Computed values

Al4La3Ge2 [C2/m]
functional: MACE-MPA-0 (machine-learned potential)
V/N: 24.2 Å³ per atom